First-principles data

Nb-N bond breaking at the oxidized surface of niobium nitride (modeled by the cluster NbO(OH)2-NHNbO(OH)2) by an aqueous F⁻ etchant, 3 additional explicit water molecules, 1 M etchant, pathway in which the metal first binds the incoming group | B3LYP-D4/C-PCM (remark: this method missed its lab check; the vibrations don't confirm a saddle; the metal has fewer neighbors than in many solids, so may react far more easily than its film; the metal may hold too few waters; ωB97M-V's barriers on metals are below measured ones; forms with a further bridge, which can be much lower, were left out) | Gibbs energy rise at 25 °C (between the two points that set ωB97M-V's barrier) 40.2 kJ/mol
the aqueous cleavage of the Si-O bond of Si(OSiH3)2(NH2)-OSiH3 (a cluster model of silicon oxynitride) by F⁻, 3 further explicit waters, etchant at 1 mol/L, associative path | B3LYP-D4/C-PCM (remark: this method missed its lab check) | Gibbs energy rise at 25 °C (between the two points that set ωB97M-V's barrier) 83.1 kJ/mol
aqueous cleavage of the Si-O bond of Si(OH)-O at a bridgehead of the cage Si(OSiH2O)3SiH (a cluster model of SiO2) by HF with H3O⁺, explicit solvation by 3 extra waters, 1 molar etchant in preassociated form, associative channel | B3LYP-D4/C-PCM (remark: this method missed its lab check) | Gibbs energy rise at 25 °C (between the two points that set ωB97M-V's barrier) 75.8 kJ/mol
reaction in which HO2⁻ in water oxidizes the silicon–silicon bond of the Si model cluster SiH2(OH)-SiF3, extra explicit H2O: 3, etchant: 1 mol/L, reaction type: multistep oxidation | B3LYP-D4/C-PCM (remark: this method missed its lab check) | Gibbs energy rise at 25 °C (between the two points that set ωB97M-V's barrier) 22.1 kJ/mol
aqueous cleavage of the Si-Si bond of Si(OH)-Si across the dimer of a nine-atom cage cut from Si(100) and capped with H (a cluster model of silicon) by HF, explicit solvation by 3 further H2O, 1 mol dm⁻³ etchant, by an associative mechanism | B3LYP-D4/C-PCM (remark: this method missed its lab check) | Gibbs energy rise at 25 °C (between the two points that set ωB97M-V's barrier) 72.5 kJ/mol
the aqueous cleavage of the Ge-Sn bond of Ge(OH)3-SnH3 (a cluster model of GeSn) by OH⁻, 3 further explicit waters, etchant at 1 mol/L, associative path | B3LYP-D4/C-PCM (remark: this method missed its lab check) | Gibbs energy rise at 25 °C (between the two points that set ωB97M-V's barrier) 84.7 kJ/mol
the aqueous cleavage of the Si-O bond of SiF2-O in the ring SiF2O(SiH2O)4 (a cluster model of SiO2) by HF2⁻, 3 further explicit waters, etchant at 1 mol/L, associative path | B3LYP-D4/C-PCM (remark: this method missed its lab check) | Gibbs energy rise at 25 °C (between the two points that set ωB97M-V's barrier) 35.7 kJ/mol
AcOOH-mediated oxidation of the silicon model compound SiH(SiH3)(OH)–SiH3 at its Si–Si bond in water, extra explicit H2O: 3, etchant: 1 mol/L, reaction type: multistep oxidation | B3LYP-D4/C-PCM (remark: this method missed its lab check) | Gibbs energy rise at 25 °C (between the two points that set ωB97M-V's barrier) 74.9 kJ/mol
aqueous cleavage of the Si-O bond of Si(OCH3)2(CH2OC(O)(CH2CH2CH3))-OCH3 by acid hydrolysis with H3O⁺, explicit solvation by 3 further H2O, 1 mol dm⁻³ etchant, by an associative mechanism | B3LYP-D4/C-PCM (remark: this method missed its lab check; probably too high, as the hydronium must stay beside the bond) | Gibbs energy rise at 25 °C (between the two points that set ωB97M-V's barrier) 73.2 kJ/mol
aqueous-phase Si–O bond scission by H3PO4 + H3O⁺ in the SiO2 model cluster Si(OH)2F-OSi(OH)3, explicit solvation by 3 extra waters, 1 molar etchant in preassociated form, associative channel | B3LYP-D4/C-PCM (remark: this method missed its lab check) | Gibbs energy rise at 25 °C (between the two points that set ωB97M-V's barrier) 42.9 kJ/mol
aqueous cleavage of the Si-O bond of Si(OH)3-OSiH3 (a cluster model of SiO2) by water (helped by NH4⁺), explicit solvation by 3 further H2O, 1 mol dm⁻³ etchant, by an associative mechanism | B3LYP-D4/C-PCM (remark: this method missed its lab check) | Gibbs energy rise at 25 °C (between the two points that set ωB97M-V's barrier) 90.8 kJ/mol
HF2⁻-induced Si–H bond rupture in SiH(SiH3)2-H (a molecular model of silicon) in aqueous media, explicit solvation by 2 further H2O, 1 mol dm⁻³ etchant, by an associative mechanism | B3LYP-D4/C-PCM (remark: this method missed its lab check) | Gibbs energy rise at 25 °C (between the two points that set ωB97M-V's barrier) 94.2 kJ/mol
the aqueous cleavage of the Si-O bond of Si(CH3)-O at a corner of the cage Si4O6, whose other corners bear H (a cluster model of a low-k organosilicate) by HF2⁻, 3 further explicit waters, etchant at 1 mol/L, associative path | B3LYP-D4/C-PCM (remark: this method missed its lab check) | Gibbs energy rise at 25 °C (between the two points that set ωB97M-V's barrier) 47.4 kJ/mol
H2SO4-aided aqueous reaction of water with the SiO2 model cluster Si(OSiH3)2F-OSiH3 that breaks the Si–O bond, explicit solvation by 3 extra waters, 1 molar etchant in preassociated form, associative channel | B3LYP-D4/C-PCM (remark: this method missed its lab check) | Gibbs energy rise at 25 °C (between the two points that set ωB97M-V's barrier) 74.3 kJ/mol
the aqueous cleavage of the Si-C bond of SiF-CH2 at a corner of the cage Si4(CH2)6, whose other corners bear H (a cluster model of SiC) by F⁻, 3 further explicit waters, etchant at 1 mol/L, associative path | B3LYP-D4/C-PCM (remark: this method missed its lab check) | Gibbs energy rise at 25 °C (between the two points that set ωB97M-V's barrier) 185.9 kJ/mol
Si–N bond scission by N(CH3)4⁺/OH⁻ in water for the Si(NHSiH3)2F-NHSiH3 cluster model of silicon nitride, explicit solvation by 3 extra waters, 1 molar etchant in preassociated form, associative channel | B3LYP-D4/C-PCM (remark: this method missed its lab check; ωB97M-V's Si-N barriers are far below those from measured etch rates) | Gibbs energy rise at 25 °C (between the two points that set ωB97M-V's barrier) 33.1 kJ/mol
cleavage of the Si-O bond in the hydrogen silsesquioxane model cluster SiH(OH)2-OSiH3 by aqueous HF, explicit solvation by 3 further H2O, 1 mol dm⁻³ etchant, by an associative mechanism | B3LYP-D4/C-PCM (remark: this method missed its lab check) | Gibbs energy rise at 25 °C (between the two points that set ωB97M-V's barrier) 56.3 kJ/mol
the aqueous cleavage of the Ge-H bond of GeH(GeH3)2-H (a cluster model of germanium) by HF2⁻ with NH4⁺, 3 further explicit waters, etchant at 1 mol/L, its parts already together, direct path with no adduct | B3LYP-D4/C-PCM (remark: this method missed its lab check; ωB97M-V's barriers for Ge and SiGe are far above those from measured etch rates) | Gibbs energy rise at 25 °C (between the two points that set ωB97M-V's barrier) 133.2 kJ/mol
H3PO4-promoted aqueous Si–F hydrolysis in Si(SiH3)3–F (a model cluster for Si after halogen etching), 3 additional explicit water molecules, 1 M etchant, direct pathway without adduct formation | B3LYP-D4/C-PCM (remark: this method missed its lab check) | Gibbs energy rise at 25 °C (between the two points that set ωB97M-V's barrier) 77.7 kJ/mol
hydrolysis of the Si–O bond in the SiO2 cluster model Si(OSiH3)3-OH by H2O in aqueous solution, microsolvated by 3 additional waters, in pure water, associative channel | B3LYP-D4/C-PCM (remark: this method missed its lab check) | Gibbs energy rise at 25 °C (between the two points that set ωB97M-V's barrier) 87.6 kJ/mol
the aqueous cleavage of the Si-Ge bond of SiH2(GeH3)-GeH3 (a cluster model of SiGe) by water (helped by H3PO4), 3 further explicit waters, etchant at 1 mol/L, direct path with no adduct | B3LYP-D4/C-PCM (remark: this method missed its lab check; ωB97M-V's barriers for Ge and SiGe are far above those from measured etch rates) | Gibbs energy rise at 25 °C (between the two points that set ωB97M-V's barrier) 143.0 kJ/mol
reaction of the F⁻ anion with Si(GeH3)2F–GeH3 (model compound for SiGe) that cleaves the Si–Ge linkage in water, explicit solvation by 3 further H2O, 1 mol dm⁻³ etchant, by an associative mechanism | B3LYP-D4/C-PCM (remark: this method missed its lab check; ωB97M-V's barriers for Ge and SiGe are far above those from measured etch rates) | Gibbs energy rise at 25 °C (between the two points that set ωB97M-V's barrier) 80.5 kJ/mol
Si–N bond-breaking reaction between H2PO4⁻ and a cluster mimicking silicon nitride (Si(NH2)3-NHSiH3) under aqueous conditions, explicit solvation by 3 further H2O, 1 mol dm⁻³ etchant, by an associative mechanism | B3LYP-D4/C-PCM (remark: this method missed its lab check; probably overstates the barrier, as another protonated group would leave first; ωB97M-V's Si-N barriers are far below those from measured etch rates) | Gibbs energy rise at 25 °C (between the two points that set ωB97M-V's barrier) 37.6 kJ/mol
Si–N bond-breaking reaction between H2F3⁻ and a cluster mimicking silicon nitride (Si(OH)3-NH2) under aqueous conditions, explicit solvation by 3 further H2O, 1 mol dm⁻³ etchant, by an associative mechanism | B3LYP-D4/C-PCM (remark: this method missed its lab check; ωB97M-V's Si-N barriers are far below those from measured etch rates) | Gibbs energy rise at 25 °C (between the two points that set ωB97M-V's barrier) 31.4 kJ/mol